Relaxed structures from a DFT study of these cases:
- MoCl5 adsorbed on a full inhibitor layer of aniline (bound by aniline → aniline*; 0.9 per nm²) on amorphous Al2O3 with 7.2 F per nm²
- the reaction F* + MoCl5 → Cl* + MoFCl4 at a full inhibitor layer of aniline (bound by aniline → aniline*; 0.9 per nm²) on amorphous Al2O3 with 7.2 F per nm²
- the reaction [C6H7N]* + MoCl5 → [C6H7N]·MoCl5 at a full inhibitor layer of aniline (bound by aniline → aniline*; 0.9 per nm²) on amorphous Al2O3 with 7.2 F per nm²

They can include metastable forms and reference structures, such as a clean host or a free molecule. Learned potentials proposed many of the starting structures, and made any amorphous part.

A slab (Al36C6Cl5F8H13MoNO53, net moment 1 μB), relaxed in r2SCAN+rVV10 with the first 52 atoms held:
123
Lattice="10.3634 0 0 -0.0736 10.699 0 0 0 30" pbc="T T F"
H 0.559 4.656 6
H 9.607 0.713 6.199
H 5.632 10.403 6.731
O 0.467 5.129 6.829
O 9.748 10.666 6.761
H 9.216 6.821 7.071
O 5.081 10.394 7.52
H 5.85 3.325 7.611
H 1.074 0.032 7.696
O 8.667 6.339 7.703
O 9.895 2.857 7.856
O 7.309 9.059 7.923
O 7.394 1.112 8.008
O 5.21 2.731 8.013
O 2.407 3.369 8.13
Al 9.449 4.684 8.081
Al 1.776 5.05 8.104
O 2.843 6.349 8.106
Al 8.641 10.293 8.097
O 1.708 0.529 8.281
Al 1.059 2.227 8.485
Al 5.694 1.061 8.626
O 7.882 4.029 8.639
O 9.609 8.793 8.656
Al 8.473 2.212 8.85
Al 5.698 9.097 8.78
Al 8.071 7.672 8.858
O 3.776 9.044 9.201
Al 3.864 3.176 9.336
O 0.419 4.942 9.326
O 9.387 0.712 9.424
Al 3.141 7.388 9.432
O 4.031 1.361 9.509
O 6.329 7.542 9.528
Al 2.936 10.63 9.5
O 5.972 10.427 9.972
Al 6.879 4.149 10.114
O 0.801 2.328 10.245
O 5.134 4.168 10.174
Al 10.305 8.272 10.16
O 1.593 7.613 10.329
O 9.011 7.104 10.36
O 7.605 2.534 10.503
O 2.728 4.054 10.619
Al 0.226 0.58 10.739
O 4.096 6.629 10.674
Al 0.954 4.024 10.781
O 1.936 10.629 10.955
O 7.274 5.504 11.122
Al 5.875 6.843 11.183
O 9.971 9.604 11.252
Al 4.009 4.947 11.604
Al 8.877 5.944 11.708
Al 5.898 10.089 11.682
O 10.061 4.596 11.884
Al 8.132 1.846 12.043
Al 1.987 7.237 12.041
O 9.811 1.272 12.226
O 6.343 8.372 12.212
O 7.018 0.56 12.474
O 2.483 5.628 12.529
O 5.219 5.708 12.644
O 0.303 7.434 12.649
Al 2.602 10.421 12.687
O 4.464 10.545 12.66
Al 10.077 9.132 12.901
O 2.766 8.53 12.977
O 8.051 3.236 13.125
O 2.301 1.422 13.335
O 5.22 2.477 13.31
O 8.614 5.909 13.523
O 0.895 10.181 13.587
Al 0.453 1.199 13.74
Al 9.548 4.294 13.708
Al 5.741 0.687 13.933
O 8.839 8.522 13.948
F 0.41 2.995 13.953
Al 7.056 8.455 13.953
Al 3.615 2.323 14.063
Al 6.629 3.16 14.194
Al 2.267 5.236 14.279
Al 9.956 6.95 14.343
O 0.549 5.426 14.449
Al 5.149 5.946 14.381
O 3.211 3.875 14.576
Al 2.763 8.141 14.721
O 6.601 9.976 14.671
O 3.483 6.531 14.836
O 6.493 7.042 14.826
O 9.507 1.157 15.036
O 6.162 4.625 15.011
F 4.282 1.02 15.059
O 6.84 1.671 15.088
F 1.062 7.864 15.143
O 8.751 4.096 15.413
Al 7.646 5.635 15.436
Al 7.917 0.339 15.583
F 3.376 9.345 15.643
F 9.028 6.745 15.866
Al 9.359 2.604 16.105
F 0.578 2.831 16.743
F 8.33 9.956 16.745
F 8.321 1.893 17.222
Cl 1.697 5.399 17.425
N 7.229 5.543 17.398
H 6.765 4.652 17.569
Cl 3.511 2.759 17.676
H 4.565 5.533 17.707
H 8.111 5.506 17.912
C 6.408 6.633 17.901
C 5.029 6.482 17.964
H 8.089 7.948 18.146
C 7.016 7.832 18.233
H 3.177 7.453 18.424
C 4.253 7.562 18.367
Mo 1.529 3.436 18.631
C 6.228 8.903 18.632
C 4.848 8.773 18.696
H 6.707 9.844 18.872
H 4.234 9.615 18.991
Cl 0.943 1.328 19.188
Cl 9.743 4.199 19.222
Cl 2.46 4.038 20.558

A slab (Al36C6Cl5F8H13MoNO53, net moment 1 μB), relaxed in r2SCAN+rVV10 with the first 52 atoms held:
123
Lattice="10.3634 0 0 -0.0736 10.699 0 0 0 30" pbc="T T F"
H 0.559 4.656 6
H 9.607 0.713 6.199
H 5.632 10.403 6.731
O 0.467 5.129 6.829
O 9.748 10.666 6.761
H 9.216 6.821 7.071
O 5.081 10.394 7.52
H 5.85 3.325 7.611
H 1.074 0.032 7.696
O 8.667 6.339 7.703
O 9.895 2.857 7.856
O 7.309 9.059 7.923
O 7.394 1.112 8.008
O 5.21 2.731 8.013
O 2.407 3.369 8.13
Al 9.449 4.684 8.081
Al 1.776 5.05 8.104
O 2.843 6.349 8.106
Al 8.641 10.293 8.097
O 1.708 0.529 8.281
Al 1.059 2.227 8.485
Al 5.694 1.061 8.626
O 7.882 4.029 8.639
O 9.609 8.793 8.656
Al 8.473 2.212 8.85
Al 5.698 9.097 8.78
Al 8.071 7.672 8.858
O 3.776 9.044 9.201
Al 3.864 3.176 9.336
O 0.419 4.942 9.326
O 9.387 0.712 9.424
Al 3.141 7.388 9.432
O 4.031 1.361 9.509
O 6.329 7.542 9.528
Al 2.936 10.63 9.5
O 5.972 10.427 9.972
Al 6.879 4.149 10.114
O 0.801 2.328 10.245
O 5.134 4.168 10.174
Al 10.305 8.272 10.16
O 1.593 7.613 10.329
O 9.011 7.104 10.36
O 7.605 2.534 10.503
O 2.728 4.054 10.619
Al 0.226 0.58 10.739
O 4.096 6.629 10.674
Al 0.954 4.024 10.781
O 1.936 10.629 10.955
O 7.274 5.504 11.122
Al 5.875 6.843 11.183
O 9.971 9.604 11.252
Al 4.009 4.947 11.604
Al 8.878 5.942 11.704
Al 5.897 10.089 11.683
O 10.066 4.594 11.888
Al 8.133 1.839 12.042
Al 1.987 7.238 12.039
O 9.812 1.267 12.23
O 6.349 8.382 12.224
O 7.019 0.553 12.481
O 2.474 5.625 12.517
O 5.212 5.727 12.639
O 0.307 7.437 12.652
Al 2.602 10.423 12.685
O 4.469 10.539 12.673
Al 10.077 9.133 12.904
O 2.766 8.534 12.972
O 8.052 3.234 13.111
O 2.292 1.426 13.326
O 5.209 2.481 13.279
O 8.615 5.917 13.509
O 0.903 10.175 13.59
Al 0.451 1.189 13.746
Al 9.533 4.3 13.712
Al 5.747 0.689 13.941
Al 3.613 2.327 14.046
F 0.383 2.986 13.988
Al 7.062 8.48 13.974
O 8.846 8.526 13.962
Al 6.617 3.177 14.162
Al 2.262 5.228 14.261
Al 9.953 6.948 14.341
Al 5.137 5.965 14.378
O 0.552 5.428 14.468
O 3.208 3.873 14.567
Al 2.748 8.141 14.714
O 6.651 10.006 14.73
O 3.459 6.53 14.821
O 6.47 7.073 14.845
O 6.171 4.648 14.951
F 4.269 1.028 15.055
O 9.521 1.128 15.06
O 6.801 1.702 15.07
F 1.052 7.876 15.152
O 8.733 4.101 15.405
Al 7.627 5.632 15.439
Al 7.9 0.453 15.668
F 3.426 9.293 15.659
F 9.007 6.737 15.845
Al 9.466 2.646 16.089
F 0.545 2.942 16.844
F 8.162 10.031 16.95
F 8.3 1.866 17.084
N 7.149 5.69 17.394
H 4.802 6.965 17.447
C 5.86 5.116 17.742
C 4.721 5.907 17.674
H 7.187 6.667 17.704
H 7.888 5.224 17.919
C 3.477 5.325 17.903
H 2.585 5.941 17.863
C 5.773 3.765 18.04
H 6.666 3.151 18.082
C 3.374 3.969 18.183
C 4.527 3.194 18.257
H 2.4 3.52 18.329
H 4.462 2.135 18.479
Cl 0.112 0.158 18.559
Cl 9.645 7.679 18.621
Cl 6.552 8.623 18.847
Mo 8.578 9.688 19.163
Cl 7.451 0.873 19.743
Cl 8.946 9.27 21.324

A slab (Al36C6Cl5F8H13MoNO53, net moment 1 μB), relaxed in r2SCAN+rVV10 with the first 52 atoms held:
123
Lattice="10.3634 0 0 -0.0736 10.699 0 0 0 30" pbc="T T F"
H 0.559 4.656 6
H 9.607 0.713 6.199
H 5.632 10.403 6.731
O 0.467 5.129 6.829
O 9.748 10.666 6.761
H 9.216 6.821 7.071
O 5.081 10.394 7.52
H 5.85 3.325 7.611
H 1.074 0.032 7.696
O 8.667 6.339 7.703
O 9.895 2.857 7.856
O 7.309 9.059 7.923
O 7.394 1.112 8.008
O 5.21 2.731 8.013
O 2.407 3.369 8.13
Al 9.449 4.684 8.081
Al 1.776 5.05 8.104
O 2.843 6.349 8.106
Al 8.641 10.293 8.097
O 1.708 0.529 8.281
Al 1.059 2.227 8.485
Al 5.694 1.061 8.626
O 7.882 4.029 8.639
O 9.609 8.793 8.656
Al 8.473 2.212 8.85
Al 5.698 9.097 8.78
Al 8.071 7.672 8.858
O 3.776 9.044 9.201
Al 3.864 3.176 9.336
O 0.419 4.942 9.326
O 9.387 0.712 9.424
Al 3.141 7.388 9.432
O 4.031 1.361 9.509
O 6.329 7.542 9.528
Al 2.936 10.63 9.5
O 5.972 10.427 9.972
Al 6.879 4.149 10.114
O 0.801 2.328 10.245
O 5.134 4.168 10.174
Al 10.305 8.272 10.16
O 1.593 7.613 10.329
O 9.011 7.104 10.36
O 7.605 2.534 10.503
O 2.728 4.054 10.619
Al 0.226 0.58 10.739
O 4.096 6.629 10.674
Al 0.954 4.024 10.781
O 1.936 10.629 10.955
O 7.274 5.504 11.122
Al 5.875 6.843 11.183
O 9.971 9.604 11.252
Al 4.009 4.947 11.604
Al 8.876 5.942 11.701
Al 5.902 10.088 11.682
O 10.06 4.595 11.877
Al 8.135 1.846 12.041
Al 1.99 7.245 12.044
O 9.812 1.267 12.235
O 6.347 8.366 12.207
O 7.027 0.555 12.477
O 2.483 5.636 12.526
O 5.223 5.706 12.645
O 0.309 7.448 12.652
Al 2.605 10.427 12.69
O 4.47 10.545 12.658
Al 10.081 9.141 12.904
O 2.768 8.54 12.98
O 8.053 3.234 13.121
O 2.311 1.425 13.345
O 5.244 2.462 13.329
O 8.622 5.927 13.505
O 0.894 10.191 13.597
Al 9.548 4.301 13.7
Al 0.456 1.209 13.754
Al 5.743 0.685 13.932
F 0.412 3 13.939
Al 7.058 8.425 13.938
O 8.842 8.542 13.963
Al 3.631 2.323 14.07
Al 6.653 3.152 14.216
Al 2.271 5.241 14.277
Al 9.961 6.95 14.338
O 0.553 5.429 14.441
Al 5.147 5.924 14.386
O 3.245 3.893 14.537
O 6.607 9.953 14.649
Al 2.772 8.144 14.727
O 3.49 6.535 14.833
O 6.493 7.026 14.834
O 6.164 4.613 15.027
F 4.292 1.009 15.061
O 9.511 1.169 15.078
O 6.864 1.656 15.106
F 1.068 7.868 15.145
O 8.751 4.109 15.384
Al 7.926 0.3 15.512
Al 7.643 5.625 15.464
F 3.402 9.335 15.652
F 9.03 6.749 15.861
Al 9.361 2.641 16.138
F 0.607 2.901 16.698
F 8.25 10.123 16.858
Cl 1.857 5.393 17.344
F 8.367 2.195 17.393
N 7.29 5.488 17.424
H 6.89 4.566 17.599
Cl 3.566 2.665 17.703
H 7.936 8.044 17.827
H 8.192 5.486 17.909
C 6.427 6.516 17.991
C 6.922 7.805 18.122
H 4.751 5.191 18.238
C 5.121 6.207 18.339
Mo 1.591 3.477 18.594
C 6.091 8.803 18.61
H 6.478 9.811 18.696
C 4.302 7.214 18.84
C 4.781 8.51 18.972
Cl 0.886 1.413 19.138
H 3.287 6.975 19.136
Cl 9.923 4.401 19.324
H 4.134 9.291 19.352
Cl 2.624 4.129 20.468

A slab (Al36C6F8H13NO53), relaxed in r2SCAN+rVV10 with the first 52 atoms held:
117
Lattice="10.3634 0 0 -0.0736 10.699 0 0 0 25" pbc="T T F"
H 0.559 4.656 6
H 9.607 0.713 6.199
H 5.632 10.403 6.731
O 0.467 5.129 6.829
O 9.748 10.666 6.761
H 9.216 6.821 7.071
O 5.081 10.394 7.52
H 5.85 3.325 7.611
H 1.074 0.032 7.696
O 8.667 6.339 7.703
O 9.895 2.857 7.856
O 7.309 9.059 7.923
O 7.394 1.112 8.008
O 5.21 2.731 8.013
O 2.407 3.369 8.13
Al 9.449 4.684 8.081
Al 1.776 5.05 8.104
O 2.843 6.349 8.106
Al 8.641 10.293 8.097
O 1.708 0.529 8.281
Al 1.059 2.227 8.485
Al 5.694 1.061 8.626
O 7.882 4.029 8.639
O 9.609 8.793 8.656
Al 8.473 2.212 8.85
Al 5.698 9.097 8.78
Al 8.071 7.672 8.858
O 3.776 9.044 9.201
Al 3.864 3.176 9.336
O 0.419 4.942 9.326
O 9.387 0.712 9.424
Al 3.141 7.388 9.432
O 4.031 1.361 9.509
O 6.329 7.542 9.528
Al 2.936 10.63 9.5
O 5.972 10.427 9.972
Al 6.879 4.149 10.114
O 0.801 2.328 10.245
O 5.134 4.168 10.174
Al 10.305 8.272 10.16
O 1.593 7.613 10.329
O 9.011 7.104 10.36
O 7.605 2.534 10.503
O 2.728 4.054 10.619
Al 0.226 0.58 10.739
O 4.096 6.629 10.674
Al 0.954 4.024 10.781
O 1.936 10.629 10.955
O 7.274 5.504 11.122
Al 5.875 6.843 11.183
O 9.971 9.604 11.252
Al 4.009 4.947 11.604
Al 8.875 5.944 11.704
Al 5.9 10.093 11.683
O 10.067 4.611 11.88
Al 8.142 1.839 12.036
Al 1.99 7.243 12.043
O 9.813 1.253 12.241
O 6.351 8.372 12.202
O 7.027 0.557 12.477
O 2.48 5.629 12.52
O 5.217 5.717 12.639
O 0.313 7.45 12.661
Al 2.603 10.429 12.693
O 4.47 10.545 12.668
Al 10.083 9.146 12.906
O 2.767 8.538 12.979
O 8.067 3.231 13.106
O 2.315 1.424 13.344
O 5.249 2.458 13.317
O 8.628 5.929 13.515
O 0.896 10.193 13.606
Al 9.56 4.296 13.703
Al 0.455 1.213 13.773
Al 5.743 0.689 13.939
F 0.429 3.007 13.885
Al 7.061 8.439 13.931
O 8.847 8.544 13.968
Al 3.634 2.329 14.056
Al 6.671 3.145 14.198
Al 2.278 5.23 14.263
Al 9.974 6.957 14.348
Al 5.146 5.927 14.382
O 0.571 5.439 14.469
O 3.265 3.895 14.553
Al 2.771 8.139 14.724
O 6.617 9.964 14.65
O 3.482 6.528 14.831
O 6.492 7.038 14.818
O 6.19 4.618 14.967
F 4.288 1.039 15.08
O 9.516 1.189 15.11
O 6.85 1.666 15.114
F 1.071 7.88 15.163
O 8.767 4.115 15.368
Al 7.66 5.625 15.394
Al 7.928 0.331 15.526
F 3.415 9.342 15.628
F 9.026 6.754 15.867
Al 9.482 2.698 16.182
F 0.706 2.968 16.619
F 8.126 10.185 16.923
N 7.171 5.513 17.361
F 8.434 2.408 17.454
H 5.162 3.764 17.538
H 7.39 4.55 17.629
C 4.849 4.788 17.707
C 5.785 5.816 17.674
H 6.137 7.937 17.803
H 2.778 4.291 17.95
C 3.512 5.089 17.942
H 7.788 6.118 17.898
C 5.403 7.138 17.864
C 3.122 6.408 18.149
C 4.067 7.428 18.112
H 2.081 6.641 18.338
H 3.768 8.458 18.258

A slab (Al36C6ClF7H13NO53), relaxed in r2SCAN+rVV10 with the first 52 atoms held:
117
Lattice="10.3634 0 0 -0.0736 10.699 0 0 0 30" pbc="T T F"
H 0.559 4.656 6
H 9.607 0.713 6.199
H 5.632 10.403 6.731
O 0.467 5.129 6.829
O 9.748 10.666 6.761
H 9.216 6.821 7.071
O 5.081 10.394 7.52
H 5.85 3.325 7.611
H 1.074 0.032 7.696
O 8.667 6.339 7.703
O 9.895 2.857 7.856
O 7.309 9.059 7.923
O 7.394 1.112 8.008
O 5.21 2.731 8.013
O 2.407 3.369 8.13
Al 9.449 4.684 8.081
Al 1.776 5.05 8.104
O 2.843 6.349 8.106
Al 8.641 10.293 8.097
O 1.708 0.529 8.281
Al 1.059 2.227 8.485
Al 5.694 1.061 8.626
O 7.882 4.029 8.639
O 9.609 8.793 8.656
Al 8.473 2.212 8.85
Al 5.698 9.097 8.78
Al 8.071 7.672 8.858
O 3.776 9.044 9.201
Al 3.864 3.176 9.336
O 0.419 4.942 9.326
O 9.387 0.712 9.424
Al 3.141 7.388 9.432
O 4.031 1.361 9.509
O 6.329 7.542 9.528
Al 2.936 10.63 9.5
O 5.972 10.427 9.972
Al 6.879 4.149 10.114
O 0.801 2.328 10.245
O 5.134 4.168 10.174
Al 10.305 8.272 10.16
O 1.593 7.613 10.329
O 9.011 7.104 10.36
O 7.605 2.534 10.503
O 2.728 4.054 10.619
Al 0.226 0.58 10.739
O 4.096 6.629 10.674
Al 0.954 4.024 10.781
O 1.936 10.629 10.955
O 7.274 5.504 11.122
Al 5.875 6.843 11.183
O 9.971 9.604 11.252
Al 4.009 4.947 11.604
Al 8.876 5.943 11.704
Al 5.902 10.09 11.682
O 10.066 4.608 11.879
Al 8.141 1.838 12.037
Al 1.987 7.25 12.04
O 9.814 1.254 12.242
O 6.349 8.369 12.2
O 7.033 0.549 12.477
O 2.477 5.639 12.511
O 5.218 5.71 12.64
O 0.309 7.451 12.659
Al 2.604 10.429 12.693
O 4.471 10.544 12.667
Al 10.079 9.148 12.905
O 2.765 8.54 12.975
O 8.069 3.228 13.113
O 2.317 1.427 13.345
O 5.256 2.45 13.306
O 8.631 5.921 13.518
O 0.895 10.193 13.604
Al 9.564 4.292 13.702
Al 0.458 1.211 13.772
Al 5.74 0.682 13.937
F 0.434 3.005 13.88
Al 7.055 8.429 13.93
Al 3.641 2.335 14.046
O 8.842 8.542 13.965
Al 6.666 3.136 14.196
Al 2.285 5.242 14.251
Al 9.978 6.956 14.345
Al 5.14 5.903 14.386
O 3.319 3.93 14.496
O 0.577 5.437 14.463
Al 2.771 8.146 14.72
O 6.605 9.952 14.65
O 3.482 6.537 14.834
O 6.494 7.021 14.807
O 6.195 4.604 14.988
F 4.29 1.053 15.08
O 9.509 1.184 15.105
O 6.85 1.655 15.106
F 1.071 7.88 15.157
O 8.787 4.108 15.378
Al 7.669 5.62 15.392
Al 7.92 0.316 15.521
F 3.398 9.372 15.605
F 9.034 6.755 15.861
Al 9.451 2.673 16.193
Cl 1.084 2.941 16.913
F 8.13 10.15 16.905
F 8.361 2.354 17.421
N 7.22 5.519 17.362
H 7.279 4.528 17.605
H 4.961 4.126 17.701
C 5.916 6.052 17.712
H 6.616 8.092 17.722
C 4.829 5.195 17.827
C 5.767 7.428 17.849
H 7.944 5.996 17.894
C 3.572 5.726 18.1
C 4.508 7.945 18.119
H 2.724 5.058 18.19
C 3.411 7.098 18.247
H 4.383 9.017 18.209
H 2.432 7.511 18.459

A slab (Al36C6Cl5F8H13MoNO53, net moment 1 μB), relaxed in r2SCAN+rVV10 with the first 52 atoms held:
123
Lattice="10.3634 0 0 -0.0736 10.699 0 0 0 30" pbc="T T F"
H 0.559 4.656 6
H 9.607 0.713 6.199
H 5.632 10.403 6.731
O 0.467 5.129 6.829
O 9.748 10.666 6.761
H 9.216 6.821 7.071
O 5.081 10.394 7.52
H 5.85 3.325 7.611
H 1.074 0.032 7.696
O 8.667 6.339 7.703
O 9.895 2.857 7.856
O 7.309 9.059 7.923
O 7.394 1.112 8.008
O 5.21 2.731 8.013
O 2.407 3.369 8.13
Al 9.449 4.684 8.081
Al 1.776 5.05 8.104
O 2.843 6.349 8.106
Al 8.641 10.293 8.097
O 1.708 0.529 8.281
Al 1.059 2.227 8.485
Al 5.694 1.061 8.626
O 7.882 4.029 8.639
O 9.609 8.793 8.656
Al 8.473 2.212 8.85
Al 5.698 9.097 8.78
Al 8.071 7.672 8.858
O 3.776 9.044 9.201
Al 3.864 3.176 9.336
O 0.419 4.942 9.326
O 9.387 0.712 9.424
Al 3.141 7.388 9.432
O 4.031 1.361 9.509
O 6.329 7.542 9.528
Al 2.936 10.63 9.5
O 5.972 10.427 9.972
Al 6.879 4.149 10.114
O 0.801 2.328 10.245
O 5.134 4.168 10.174
Al 10.305 8.272 10.16
O 1.593 7.613 10.329
O 9.011 7.104 10.36
O 7.605 2.534 10.503
O 2.728 4.054 10.619
Al 0.226 0.58 10.739
O 4.096 6.629 10.674
Al 0.954 4.024 10.781
O 1.936 10.629 10.955
O 7.274 5.504 11.122
Al 5.875 6.843 11.183
O 9.971 9.604 11.252
Al 4.009 4.947 11.604
Al 8.875 5.947 11.71
Al 5.895 10.09 11.686
O 10.069 4.612 11.886
Al 8.131 1.845 12.045
Al 1.988 7.228 12.044
O 9.809 1.268 12.225
O 6.34 8.375 12.226
O 7.01 0.566 12.475
O 2.491 5.615 12.545
O 5.224 5.716 12.63
O 0.313 7.436 12.659
Al 2.604 10.431 12.682
O 4.462 10.549 12.666
Al 10.085 9.14 12.905
O 2.774 8.523 12.983
O 8.045 3.247 13.107
O 2.306 1.432 13.327
O 5.204 2.504 13.323
O 8.609 5.914 13.524
O 0.908 10.189 13.588
Al 0.458 1.218 13.74
Al 9.54 4.293 13.713
Al 5.75 0.693 13.945
F 0.43 3.023 13.906
O 8.844 8.521 13.943
Al 7.063 8.485 13.979
Al 3.61 2.326 14.08
Al 6.638 3.175 14.197
Al 2.254 5.202 14.285
Al 5.163 5.967 14.351
Al 9.95 6.959 14.353
O 0.547 5.439 14.482
O 3.166 3.841 14.674
Al 2.766 8.115 14.717
O 6.61 10 14.702
O 3.487 6.496 14.844
O 6.476 7.07 14.862
O 9.54 1.204 15.037
O 6.159 4.652 14.993
F 4.267 1.009 15.069
O 6.83 1.685 15.072
F 1.072 7.886 15.15
O 8.718 4.088 15.397
Al 7.646 5.632 15.428
Al 7.949 0.411 15.645
F 3.568 9.185 15.676
F 8.991 6.751 15.859
Al 9.408 2.638 16.155
F 8.391 9.892 16.671
F 0.48 2.977 16.911
F 8.293 1.76 17.127
H 4.542 7.613 17.146
H 4.386 5.982 17.223
H 2.386 4.889 17.697
Cl 7.214 5.378 17.748
N 4.232 6.844 17.74
C 1.988 5.869 17.94
C 2.816 6.985 17.995
H -0.018 5.159 18.126
C 0.628 6.026 18.181
C 2.304 8.248 18.275
Cl 6.593 8.497 18.335
H 2.963 9.108 18.294
C 0.106 7.283 18.459
C 0.943 8.393 18.499
H 9.406 7.404 18.615
H 0.529 9.376 18.686
Mo 5.81 6.701 19.426
Cl 4.748 4.723 19.689
Cl 7.473 6.416 20.931
Cl 4.497 7.845 20.854
